{"formula": "Y4Hf3SnO14", "sg": "R-3m", "xc": "r2SCAN", "energy of formation [eV/atom]": -3.7}
{"formula": "LaScTa2O8", "sg": "P1", "case": "phosphorus incorporated on the oxygen sublattice (PO) (site 3 of 8), sublattice concentration 1/16", "xc": "PBE", "net spin moment of the cell [μB]": 1, "largest spin moment on one atom [μB]": 0.696}
{"formula": "KC", "sg": "Immm", "case": "(100) surface, slab thickness = 9.3 Å", "xc": "HSE03", "electron affinity [eV]": 0.9}
{"formula": "Mg3Br5Cl", "case": "sheet", "xc": "PBEsol", "energy of formation [eV/atom]": -1.7}
{"formula": "TiWO5", "sg": "Pmn21", "case": "(100) surface, 5.7 Å film", "xc": "PBE", "ionization energy [eV]": 7.1}
{"formula": "TiN", "case": "(110) surface, slab thickness = 9.0 Å", "xc": "LDA", "work function [eV]": 3.4, "expt.": "TiN (Fm-3m): work function = 4.6 eV"}
{"formula": "In3AsSb2", "sg": "P3m1", "case": "(11-20) surface, slab thickness = 4.5 Å", "xc": "PBEsol", "ionization energy [eV]": 4.9}
{"formula": "SnGeO4", "sg": "Cmmm", "xc": "HSE06@PBE", "calculated smallest direct gap [eV]": 2.381}